- amorphous InGaZnO4, O atom (bonded to 1 In and 3 Zn at 1.93 to 2.33 Å), defect-free quenched configuration #5: r2SCAN meta-GGA (remark: such values missed their lab check; a learned potential made the glass) ¹⁷O quadrupolar coupling constant C_Q 2.93 MHz, quadrupole asymmetry parameter η 0.36
- a-InGaZnO (In:Ga:Zn = 5:1:6), O atom (bonded to 1 In and 3 Zn; 3.41 Å from the defect) at interstitial H (charge -1; as H on metal; nearest metals In at 1.8 Å, Zn at 2.2 Å, Zn at 2.5 Å, Zn at 3.2 Å and In at 3.3 Å): HSE06 on r2SCAN geometries (remark: such values missed their lab check; a learned potential made the glass; usually not the lowest form at this charge) ¹⁷O quadrupolar coupling constant C_Q 2.19 MHz
- a-InGaZnO (In:Ga:Zn = 10:1:1), O atom (bonded to 4 In at 2.17 to 2.30 Å), defect-free quenched configuration #4: r2SCAN meta-GGA (remark: such values missed their lab check; a learned potential made the glass) ¹⁷O quadrupolar coupling constant C_Q 2.24 MHz, quadrupole asymmetry parameter η 0.73
- amorphous In-Ga-Zn oxide (In:Ga:Zn = 1:1:4), O atom (bonded to 1 In, 1 Ga and 1 Zn; 3.31 Å from the defect) at an O vacancy (charge +2; the missing O was bonded to 1 In and 3 Zn; nearest metals In at 2.0 Å, Zn at 2.4 Å, Zn at 2.4 Å, Zn at 2.5 Å and Zn at 3.1 Å): r2SCAN meta-GGA (remark: such values missed their lab check; a learned potential made the glass) ¹⁷O quadrupolar coupling constant C_Q 4.84 MHz, quadrupole asymmetry parameter η 0.14
- a-InGaZnO (In:Ga:Zn = 3:1:1), O atom (bonded to 1 In and 3 Zn at 1.92 to 2.14 Å), defect-free quenched configuration #1: r2SCAN with semicore states (remark: such values missed their lab check; a learned potential made the glass) ¹⁷O quadrupolar coupling constant C_Q 0.92 MHz
- a-InGaZnO (In:Ga:Zn = 2:2:1), O atom (bonded to 1 In, 1 Ga and 1 Zn at 1.85 to 2.15 Å), defect-free quenched configuration #4: HSE06 on r2SCAN geometries (remark: such values missed their lab check; a learned potential made the glass) ¹⁷O quadrupolar coupling constant C_Q 4.28 MHz
- amorphous Ga-Zn oxide (Ga:Zn = 5:1), O atom (bonded to 3 Ga; 3.91 Å from the defect) at interstitial H (charge +1; as a hydroxyl; nearest metals Ga at 2.4 Å, Zn at 2.4 Å, Ga at 2.6 Å, Ga at 3.1 Å and Ga at 3.2 Å): HSE06 on r2SCAN geometries (remark: such values missed their lab check; a learned potential made the glass) ¹⁷O quadrupolar coupling constant C_Q 6.18 MHz
- a-InGaZnO (In:Ga:Zn = 1:3:2), O atom (of a hydroxyl; neighbours Ga at 1.99 Å (which has 5 O), Ga at 2.02 Å (4 O), In at 2.43 Å (5 O); H at 0.971 Å; 0.97 Å from the defect) at an O vacancy holding two H (charge +2; as one H on metal and a hydroxyl; the missing O was bonded to 2 In, 1 Ga and 1 Zn; nearest metals Ga at 1.7 Å, In at 2.2 Å, Zn at 2.6 Å, In at 2.7 Å and Ga at 3.7 Å): r2SCAN meta-GGA (remark: such values missed their lab check; a learned potential made the glass) ¹⁷O quadrupolar coupling constant C_Q -6.41 MHz, quadrupole asymmetry parameter η 0.26
- amorphous In-Ga-Zn oxide (In:Ga:Zn = 5:1:3), O atom (bonded to 3 In; 1.78 Å from the defect) at interstitial H (charge -1; as a hydroxyl; nearest metals Zn at 2.3 Å, Zn at 2.6 Å, Zn at 2.6 Å, In at 2.7 Å and Ga at 3.0 Å): LAK on r2SCAN geometries (remark: such values missed their lab check; a learned potential made the glass; it may ionize in a larger cell; metals trap two of the electrons, and in HSE06 such forms are almost never as stable as charge +1; the sign means little, as η is near 1) ¹⁷O quadrupolar coupling constant C_Q -3.58 MHz
- amorphous In-Ga oxide (In:Ga = 3:1), O atom (bonded to 3 Ga; 2.94 Å from the defect) at an O vacancy holding one H (charge +1; as H on metal; the missing O was bonded to 1 In and 2 Ga; nearest metals Ga at 2.1 Å, In at 2.3 Å, Ga at 2.7 Å, Ga at 3.3 Å and In at 3.5 Å): HSE06 on r2SCAN geometries (remark: such values missed their lab check; a learned potential made the glass) ¹⁷O quadrupolar coupling constant C_Q 4.60 MHz
- amorphous InZnO_x (In/Zn = 2/1), O atom (bonded to 3 In and 1 Zn at 1.98 to 2.34 Å), defect-free quenched configuration #2: HSE06 on r2SCAN geometries (remark: such values missed their lab check; a learned potential made the glass) ¹⁷O quadrupolar coupling constant C_Q -1.81 MHz
- amorphous GaZnO_x (Ga/Zn = 1/2), O atom (bonded to 2 Ga and 2 Zn; 2.96 Å from the defect) at an O vacancy (charge +2; the missing O was bonded to 2 Ga and 2 Zn; nearest metals Ga at 2.1 Å, Zn at 2.4 Å, Zn at 2.8 Å, Ga at 3.0 Å and Zn at 3.4 Å): LAK on r2SCAN geometries (remark: such values missed their lab check; a learned potential made the glass; includes a lasting rearrangement of the glass) ¹⁷O quadrupolar coupling constant C_Q -2.97 MHz